First-principles data

Calculations on AlGa$_5$Mg$_6$(001) surface in #71 (12.8 Å film) with SCAN+rVV10 yield an electronic density of states near the Fermi level (within about 0.2 eV) of 0.373 states/eV per atom.